First-principles data

According to HISS, complex of one oxygen vacancy and 2 hydrogen atoms near the a-HfO2/a-InGaZn4O7 interface (1.8 Å from interface 1 on the amorphous InGaZn4O7 side) (remark: one site in one model; one charge is only metastable; the glass itself may hold the carrier; its depth differs with its charge; the same calculation in HSE06 missed its lab check) has a (+2/+1) charge transition level above the VBM of amorphous InGaZn4O7 of 4.34 eV and a (+2/0) charge transition level above the VBM of amorphous InGaZn4O7 of 3.79 eV. According to HSE06, an O vacancy with 2 N in place of 2 O beside it near the interface of amorphous Al2O3 on amorphous InGaZn4O7 (0.2 Å from interface 1 on the amorphous Al2O3 side) (remark: one site in one model; the glass itself may hold the carrier; includes a wider rearrangement of the stack; this method missed its lab check) has a (+4/+3) charge transition level above the VBM of amorphous InGaZn4O7 of 0.79 eV, a (+3/+2) charge transition level above the VBM of amorphous InGaZn4O7 of 1.61 eV and a (+2/0) charge transition level above the VBM of amorphous InGaZn4O7 of 1.95 eV.